Calculated properties

## VRh3 [Pm-3m]
PET-OMat-S (machine-learned potential) results
E_f: -0.38 eV/atom

## Hf2Sb [I4/mmm]
DFT (PBEsol) results
E_f: -0.45 eV/atom

## MgNi₂In [No. 194]
MS-PBEl results
E_f: -0.15 eV/atom

## CdZn₂S₂Se [No. 44]
PET-OMat-S (machine-learned potential) results
E_f: -0.72 eV/atom

## KAg₃Se₂ [No. 164]
DFT (r2SCAN) results
E_f: -0.48 eV/atom

## TiNbAl₆ [No. 123]
SevenNet-0 (machine-learned potential) results
E_f: -0.41 eV/atom

## indium arsenate [No. 63]
PBEsol+D3 results
remark: doubtful: it includes the strain energy of another functional's geometry
E_f: -1.45 eV/atom
experiment: InAsO4 (phase not stated): formation enthalpy -233.8 kcal/mol (298 K)

## Ge₃ScGaTe₆ [No. 160]
r2SCAN+rVV10 results
E_f: -0.38 eV/atom

## Pb₅S₄Se [No. 12]
DFT (r2SCAN) results
E_f: -0.69 eV/atom

## PtAu [P4/nmm]
MS2 results
E_f: 0.03 eV/atom

## BeMg₃Se₂Te₂ [No. 25]
DFT (r2SCAN) results
E_f: -1.05 eV/atom

## TiCuAl₂ [No. 119]
hybrid DFT (HSE06) results
E_f: -0.20 eV/atom